First-principles data

* Cs2NiPdF6 [P4/mmm]: r²SCAN+U density 5.76 g/cm³, energy above competing phases 25 meV/atom
* Li2CuF5 [C2/c]: r²SCAN density 3.40 g/cm³, cohesive energy 3.84 eV/atom
* Cs2O [P4/nmm]: PBE density 4.76 g/cm³, energy above competing phases 108 meV/atom, cohesive energy 2.39 eV/atom; vs experiment: Cs2O (anti-CdCl2 type, R-3m): density 4.6 g/cm³ (powder, directly observed, not X-ray density); Cs2O (hexagonal, R-3m): cohesive energy 2.4995 eV per atom (0 K)
* NiInF6 [P2/c]: r²SCAN+U density 4.81 g/cm³, energy above competing phases 45 meV/atom